{"formula": "Pb3SnSeTe2S", "sg": "No. 42", "xc": "PET-OMat-S (machine-learned potential)", "remark": "doubtful: the cells may differ in a second way, such as a distortion that only some of them made, so their differences needn't come from the stated change", "energy relative to the Pmm2 ordering with 46% unlike pairs [meV per atom]": -5.781}